DFT results

compound, symmetry, functional, remark, hole mass (harmonic mean over directions) [m_e]
Cs₂LiRhCl₆, "P3̄m1, no. 164", vdW-DF3-opt2, doubtful, 2.965